| Compound | Symmetry | Theory | Result |
|---|---|---|---|
| ZrCoGe | P4/nmm | r2SCAN | unsigned quadrupole coupling constant (QCC) of Co 27.7 MHz; frequency of the uppermost Co NQR line 5.94 MHz; Ge-site V_zz 1.83 ×10²¹ V/m²; electric field gradient asymmetry η at the germanium nucleus 0.00; unsigned quadrupole coupling constant (QCC) of Ge 8.67 MHz; frequency of the uppermost Ge NQR line 1.45 MHz |
| Sc5Ga2Sb | I4/mcm | r2SCAN | unsigned quadrupole coupling constant (QCC) of Sb 34.4 MHz; frequency of the uppermost Sb NQR line 10.3 MHz |
| C11H8Cl2CuN2O | P-1, no. 2 | r2SCAN+rVV10 | unsigned quadrupole coupling constant (QCC) of O 11.0 MHz; frequency of the uppermost O NQR line 3.27 MHz |
| AlBaSi4O3N5 | Cmc21, no. 36 | r2SCAN | unsigned quadrupole coupling constant (QCC) of Al 11.0 MHz; frequency of the uppermost Al NQR line 3.08 MHz |
| ZrHf2P | Cmcm, no. 63 | r2SCAN | unsigned quadrupole coupling constant (QCC) of Zr 29.7 MHz; frequency of the uppermost Zr NQR line 7.92 MHz; P-site V_zz -1.86 ×10²¹ V/m²; electric field gradient asymmetry η at the phosphorus nucleus 0.90 |
| InCu4Ba2Ge3 | P-4m2, no. 115 | r2SCAN | unsigned quadrupole coupling constant (QCC) of In 184 MHz; frequency of the uppermost In NQR line 30.6 MHz |
| monoclinic AlGaO3 | C2/m, no. 12 | r2SCAN | unsigned quadrupole coupling constant (QCC) of Al 3.83 MHz; frequency of the uppermost Al NQR line 1.12 MHz |
| InAg6Mg2 | P42/mnm, no. 136 | r2SCAN | unsigned quadrupole coupling constant (QCC) of In 38.2 MHz; frequency of the uppermost In NQR line 6.10 MHz |
| CrMgCl4 | C2/c, no. 15 | r2SCAN+U+rVV10 | unsigned quadrupole coupling constant (QCC) of Cr 24.0 MHz; frequency of the uppermost Cr NQR line 12.1 MHz |
| Cu2GeO3 | Imm2 | r2SCAN | unsigned quadrupole coupling constant (QCC) of Ge 24.4 MHz; frequency of the uppermost Ge NQR line 3.81 MHz |
| SrBaBr2F2 | P4mm, no. 99 | r2SCAN | unsigned quadrupole coupling constant (QCC) of Sr 25.9 MHz; frequency of the uppermost Sr NQR line 4.31 MHz; F-site V_zz 1.33 ×10²¹ V/m²; electric field gradient asymmetry η at the fluorine nucleus 0.39 |
| Zr2Cu2GeSiAs2 | P-4m2 | r2SCAN | unsigned quadrupole coupling constant (QCC) of As 72.5 MHz; frequency of the uppermost As NQR line 36.2 MHz |
| CuNiLaP2 | I-4m2, no. 119 | r2SCAN | unsigned quadrupole coupling constant (QCC) of Ni 5.23 MHz; frequency of the uppermost Ni NQR line 2.61 MHz; Cu-site V_zz 0.99 ×10²¹ V/m²; electric field gradient asymmetry η at the copper nucleus 0.00; unsigned quadrupole coupling constant (QCC) of Cu 5.28 MHz; frequency of the uppermost Cu NQR line 2.64 MHz |
| NiKP3O9 | R3, no. 146 | r2SCAN+U | unsigned quadrupole coupling constant (QCC) of Ni 0.550 MHz; frequency of the uppermost Ni NQR line 0.275 MHz; P-site V_zz -8.20 ×10²¹ V/m²; electric field gradient asymmetry η at the phosphorus nucleus 0.47 |
| AlGa4Pt3Sr2 | P-4m2, no. 115 | r2SCAN | unsigned quadrupole coupling constant (QCC) of Al 4.34 MHz; frequency of the uppermost Al NQR line 1.30 MHz |
| SnGaHf | Cmcm, no. 63 | r2SCAN | unsigned quadrupole coupling constant (QCC) of Ga 27.1 MHz; frequency of the uppermost Ga NQR line 14.4 MHz; Sn-site V_zz -11.9 ×10²¹ V/m²; electric field gradient asymmetry η at the tin nucleus 0.28 |
| NiY2Sb | Amm2, no. 38 | r2SCAN | unsigned quadrupole coupling constant (QCC) of Sb 83.9 MHz; frequency of the uppermost Sb NQR line 24.8 MHz |
| InRu3V2 | P4/mmm, no. 123 | r2SCAN | unsigned quadrupole coupling constant (QCC) of In 116 MHz; frequency of the uppermost In NQR line 19.3 MHz |
| GaCu2HoSr2O7 | Ima2, no. 46 | r2SCAN+U | unsigned quadrupole coupling constant (QCC) of Cu 49.9 MHz; frequency of the uppermost Cu NQR line 24.9 MHz; Ga-site V_zz -9.32 ×10²¹ V/m²; electric field gradient asymmetry η at the gallium nucleus 0.21; unsigned quadrupole coupling constant (QCC) of Ga 38.5 MHz; frequency of the uppermost Ga NQR line 19.4 MHz |
| AgNaKCl3 | P21/m, no. 11 | r2SCAN+rVV10 | unsigned quadrupole coupling constant (QCC) of Na 1.05 MHz; frequency of the uppermost Na NQR line 0.574 MHz; Ag-site V_zz 5.07 ×10²¹ V/m²; electric field gradient asymmetry η at the silver nucleus 1 |
| AlMgB4 | Immm, no. 71 | r2SCAN | unsigned quadrupole coupling constant (QCC) of Al 1.98 MHz; frequency of the uppermost Al NQR line 0.534 MHz; B-site V_zz 1.50 ×10²¹ V/m²; electric field gradient asymmetry η at the boron nucleus 0.07; unsigned quadrupole coupling constant (QCC) of B 1.47 MHz; frequency of the uppermost B NQR line 0.737 MHz |
| K2Sc2HfSe6 | C2/m | r2SCAN+rVV10 | unsigned quadrupole coupling constant (QCC) of Sc 1.32 MHz; frequency of the uppermost Sc NQR line 0.273 MHz; Hf-site V_zz 1.35 ×10²¹ V/m²; electric field gradient asymmetry η at the hafnium nucleus 0.81; unsigned quadrupole coupling constant (QCC) of Hf 110 MHz; frequency of the uppermost Hf NQR line 22.0 MHz |
| Ru2MgSc3 | P4/mmm, no. 123 | r2SCAN | unsigned quadrupole coupling constant (QCC) of Ru 35.1 MHz; frequency of the uppermost Ru NQR line 10.5 MHz |
| Ti8MoBi2 | C2/m | r2SCAN | unsigned quadrupole coupling constant (QCC) of Bi 145 MHz; frequency of the uppermost Bi NQR line 23.9 MHz |
| NiBa2F6 | I4/mmm, no. 139 | r2SCAN+U | unsigned quadrupole coupling constant (QCC) of Ni 23.4 MHz; frequency of the uppermost Ni NQR line 11.7 MHz |
| CrCaLi3N3 | R-3, no. 148 | r2SCAN | unsigned quadrupole coupling constant (QCC) of Ca 1.56 MHz; frequency of the uppermost Ca NQR line 0.335 MHz; Cr-site V_zz 3.60 ×10²¹ V/m²; electric field gradient asymmetry η at the chromium nucleus 0.00; unsigned quadrupole coupling constant (QCC) of Cr 13.0 MHz; frequency of the uppermost Cr NQR line 6.52 MHz |
| Ni2Ti2La | I4/mmm, no. 139 | r2SCAN | unsigned quadrupole coupling constant (QCC) of Ti 25.6 MHz; frequency of the uppermost Ti NQR line 5.49 MHz; Ni-site V_zz -3.26 ×10²¹ V/m²; electric field gradient asymmetry η at the nickel nucleus 0.00; unsigned quadrupole coupling constant (QCC) of Ni 12.8 MHz; frequency of the uppermost Ni NQR line 6.38 MHz |
| K6IBr3Cl2 | C2/m, no. 12 | r2SCAN+rVV10 | unsigned quadrupole coupling constant (QCC) of Cl 0.383 MHz; frequency of the uppermost Cl NQR line 0.193 MHz |
| Al2CuMn | P4/mmm, no. 123 | r2SCAN | unsigned quadrupole coupling constant (QCC) of Cu 16.8 MHz; frequency of the uppermost Cu NQR line 8.40 MHz; Al-site V_zz 1.30 ×10²¹ V/m²; electric field gradient asymmetry η at the aluminum nucleus 0.42; unsigned quadrupole coupling constant (QCC) of Al 4.61 MHz; frequency of the uppermost Al NQR line 1.34 MHz |
| Sr4Sb2N | I4/mmm, no. 139 | r2SCAN+rVV10 | unsigned quadrupole coupling constant (QCC) of N 0.162 MHz; frequency of the uppermost N NQR line 0.121 MHz |
| InZnNbMg | Pmmm, no. 47 | r2SCAN | unsigned quadrupole coupling constant (QCC) of Nb 17.6 MHz; frequency of the uppermost Nb NQR line 2.75 MHz; Zn-site V_zz 6.20 ×10²¹ V/m²; electric field gradient asymmetry η at the zinc nucleus 0.60; unsigned quadrupole coupling constant (QCC) of Zn 18.3 MHz; frequency of the uppermost Zn NQR line 5.17 MHz |
| FePS | Pmn21, no. 31 | r2SCAN | unsigned quadrupole coupling constant (QCC) of S 13.5 MHz; frequency of the uppermost S NQR line 6.76 MHz |